DFT results

Crystal	Symmetry	Method	Remark	Mixing enthalpy with respect to Fm$\bar{3}$m Ca$_{6}$Sn$_{2}$NF and Fm$\bar{3}$m Ca$_{6}$Si$_{2}$NF [meV per atom]
Ca6SnSiNF	F-43m	HSEsol+SOC	doubtful: it includes the strain energy of another functional's geometry	5.668